DFT results

| crystal | space group | method | result |
|---|---|---|---|
| CdHgZn2Se4 | Pm | DFT (PBEsol) | mean distance from Se to its 4 nearest neighbours 2.549 Å |
| Y6As5S | C2/m | r2SCAN meta-GGA | density of states within about 0.4 eV of the Fermi level 0.166 states/eV per atom |